Compound; Symmetry; System; Method; Result
Co2GeSi; P2_1, no. 4; +0.75% uniaxial strain along [100]; r²SCAN; "energy relative to the unstrained structure 0.476 meV atom⁻¹; tension-positive uniaxial stress 1.821 GPa"
Ga4Te2SeS; P3m1; -2.4% biaxial strain in the (0001) plane; PET-MAD-S 1.6+D3(BJ) (machine-learned potential); "energy relative to the unstrained structure 10.69 meV atom⁻¹; mean in-plane normal stress in the tension-positive convention -2.762 GPa"